Formula, Case, Method, Remark, Reacting Mo-N distance at the transition state [Å], Reacting N-H distance at the transition state [Å], Reacting Mo-Cl distance at the transition state [Å], Reacting H-Cl distance at the transition state [Å]
"NH2/NH-terminated amorphous Si3N4 (4.3 NH2/nm², 4.3 NH/nm²)", "reaction N-H* + MoO2Cl2 → N-MoO2Cl* + HCl at a full inhibitor layer of butanoic acid (bound by nPrCOOH + NH2* → C4H7O2* + NH3; 4.3 per nm²), less one molecule per cell,, lateral cell area: 1.16 nm²", r2SCAN+rVV10, one patch of a glass that a learned potential made; the slab has a lower form, 2.03, 1.42, 3.54, 1.50